Calculations on the gas-phase dissociative electron attachment e⁻ + Zr(OMe)4(OH2) → Zr(OMe)3(OH2)⁻ + OCH3 with B2GP-PLYP-D3(BJ)//ωB97X-D3(BJ) (remark: not checked against measurements) yield a thermochemical reaction threshold ΔE(0 K) of 4.66 eV.

With ωB97M-V//ωB97X-D3(BJ), we obtain for the gas-phase dissociative ionization e⁻ + MgH(tBu) → MgH⁺ + tBu + 2 e⁻ (remark: not checked against measurements) a thermochemical reaction threshold ΔE(0 K) of 8.94 eV.